Calculated properties

BLYP gives a (100) slab of CaRuCoSi2 (space group I-4m2, tetragonal) (slab thickness = 12.0 Å) a vacuum work function of 3.86 eV.